First-principles data

Compound  Case  Method  Remark  Result
gaseous GaMe(NEt2)  name: (diethylamido)(methyl)gallium  binary-encounter-Bethe (BEB) theory on Hartree-Fock orbitals with an ωB97M-V threshold  this method missed its lab check  peak total electron-impact ionization cross section 19.0 Å²
gaseous TiCpCl  name: chloro(cyclopentadienyl)titanium  binary-encounter-Bethe (BEB) theory on G0W0 levels//ωB97X-D3(BJ)  not checked against measurements  peak total electron-impact ionization cross section 19.4 Å²; electron energy at the peak of the ionization cross section 71 eV
gaseous Mn(OH)(CO)3  name: tricarbonyl(hydroxo)manganese  binary-encounter-Bethe (BEB) theory on G0W0 levels//ωB97X-D3(BJ)  not checked against measurements  peak total electron-impact ionization cross section 15.0 Å²; electron energy at the peak of the ionization cross section 97 eV
gaseous LuBr3  name: lutetium tribromide  binary-encounter-Bethe (BEB) theory on G0W0 levels//ωB97X-D3(BJ)  not checked against measurements  peak total electron-impact ionization cross section 16.7 Å²; electron energy at the peak of the ionization cross section 64 eV
gaseous BCl2(AsH3)  name: (arsine)dichloroboron  binary-encounter-Bethe (BEB) theory on Hartree-Fock orbitals with an ωB97M-V threshold  this method missed its lab check  peak total electron-impact ionization cross section 13.5 Å²
gaseous NbCl4(NEtMe)  name: tetrachloro(ethylmethylamido)niobium  binary-encounter-Bethe (BEB) theory on Hartree-Fock orbitals with an ωB97M-V threshold  not checked against measurements  peak total electron-impact ionization cross section 25.3 Å²; electron energy at the peak of the ionization cross section 74 eV
gaseous SnO(OH)  name: hydroxooxotin  binary-encounter-Bethe (BEB) theory on G0W0 levels//ωB97X-D3(BJ)  this method missed its lab check  peak total electron-impact ionization cross section 7.46 Å²
gaseous Nb(SH)2  name: bis(sulfanyl)niobium  binary-encounter-Bethe (BEB) theory on G0W0 levels//ωB97X-D3(BJ)  not checked against measurements  peak total electron-impact ionization cross section 15.1 Å²; electron energy at the peak of the ionization cross section 59 eV
gaseous InMe3(thf)  name: trimethyl(tetrahydrofuran)indium  binary-encounter-Bethe (BEB) theory on Hartree-Fock orbitals with an ωB97M-V threshold  this method missed its lab check  peak total electron-impact ionization cross section 24.6 Å²
gaseous Ga(SH)  name: (sulfanyl)gallium  binary-encounter-Bethe (BEB) theory on Hartree-Fock orbitals with an ωB97M-V threshold  this method missed its lab check  peak total electron-impact ionization cross section 7.69 Å²
gaseous SiMe  name: methylsilicon  binary-encounter-Bethe (BEB) theory on Hartree-Fock orbitals with an ωB97M-V threshold  this method missed its lab check  peak total electron-impact ionization cross section 7.42 Å²
gaseous Rh(acac)(C4H6)  name: (acetylacetonato)(butadiene)rhodium  binary-encounter-Bethe (BEB) theory on G0W0 levels//ωB97X-D3(BJ)  not checked against measurements  peak total electron-impact ionization cross section 34.5 Å²; electron energy at the peak of the ionization cross section 76 eV
gaseous CoO(OH)  name: hydroxooxocobalt  binary-encounter-Bethe (BEB) theory on G0W0 levels//ωB97X-D3(BJ)  not checked against measurements  peak total electron-impact ionization cross section 7.24 Å²; electron energy at the peak of the ionization cross section 104 eV
gaseous SnH3(vinyl)  name: trihydrido(vinyl)tin  binary-encounter-Bethe (BEB) theory on Hartree-Fock orbitals with an ωB97M-V threshold  this method missed its lab check  peak total electron-impact ionization cross section 9.86 Å²
gaseous MeCp  name: methylcyclopentadienyl radical  binary-encounter-Bethe (BEB) theory on G0W0 levels//ωB97X-D3(BJ)  this method missed its lab check  peak total electron-impact ionization cross section 15.1 Å²
gaseous BCl(NEtMe)  name: chloro(ethylmethylamido)boron  binary-encounter-Bethe (BEB) theory on G0W0 levels//ωB97X-D3(BJ)  this method missed its lab check  peak total electron-impact ionization cross section 16.4 Å²
gaseous Rh(NH2)(chd)  name: amido(1,3-cyclohexadiene)rhodium  binary-encounter-Bethe (BEB) theory on G0W0 levels//ωB97X-D3(BJ)  not checked against measurements  peak total electron-impact ionization cross section 26.5 Å²; electron energy at the peak of the ionization cross section 72 eV
gaseous Sn(acac)2  name: bis(acetylacetonato)tin  binary-encounter-Bethe (BEB) theory on G0W0 levels//ωB97X-D3(BJ)  this method missed its lab check  peak total electron-impact ionization cross section 36.0 Å²
gaseous IrF5  name: iridium pentafluoride  binary-encounter-Bethe (BEB) theory on G0W0 levels//ωB97X-D3(BJ)  not checked against measurements  peak total electron-impact ionization cross section 10.8 Å²; electron energy at the peak of the ionization cross section 114 eV
gaseous CF3CH2CF3  name: 1,1,1,3,3,3-hexafluoropropane  binary-encounter-Bethe (BEB) theory on G0W0 levels//ωB97X-D3(BJ)  this method missed its lab check  peak total electron-impact ionization cross section 12.0 Å²
gaseous AlMeEt  name: ethyl(methyl)aluminium  binary-encounter-Bethe (BEB) theory on Hartree-Fock orbitals with an ωB97M-V threshold  this method missed its lab check  peak total electron-impact ionization cross section 12.4 Å²
gaseous PdH(hfac)  name: (hexafluoroacetylacetonato)hydridopalladium  binary-encounter-Bethe (BEB) theory on G0W0 levels//ωB97X-D3(BJ)  not checked against measurements  peak total electron-impact ionization cross section 24.4 Å²; electron energy at the peak of the ionization cross section 102 eV
gaseous Mo(C4H6)(CO)4  name: (butadiene)tetracarbonylmolybdenum  binary-encounter-Bethe (BEB) theory on G0W0 levels//ωB97X-D3(BJ)  not checked against measurements  peak total electron-impact ionization cross section 28.7 Å²; electron energy at the peak of the ionization cross section 80 eV
gaseous CuCp(SMe2)  name: (cyclopentadienyl)(dimethyl sulfide)copper  binary-encounter-Bethe (BEB) theory on G0W0 levels//ωB97X-D3(BJ)  not checked against measurements  peak total electron-impact ionization cross section 26.1 Å²; electron energy at the peak of the ionization cross section 80 eV